Computed values

r²SCAN run on MnGeO4 (space group Cmmm, no. 65) finished: net spin moment = 0.0 Bohr magnetons per atom
r2SCAN+rVV10 run on Li2ZnSiTeSe3 (space group Pmn21, no. 31) finished: net spin moment = 0.0 Bohr magnetons per atom
r²SCAN run on KGaO2 (space group Pbca) finished: net spin moment = 0.0 Bohr magnetons per atom
r²SCAN run on Lu15IrO24 (space group R-3, no. 148) finished: net spin moment = 0.0 Bohr magnetons per atom
r2SCAN+rVV10 run on ordered Sr0.75Ca0.25Bi3 (space group Im-3m, no. 229) finished: net spin moment = 0.0 Bohr magnetons per atom
r²SCAN run on W3Te2Se4 (space group Cmcm, no. 63) finished: net spin moment = 0.0 Bohr magnetons per atom
r²SCAN run on MgScGaO4 (space group P2/m, no. 10) finished: net spin moment = 0.0 Bohr magnetons per atom
r²SCAN run on Co2Te3O12 (space group Cmm2) finished: net spin moment = 0.0 Bohr magnetons per atom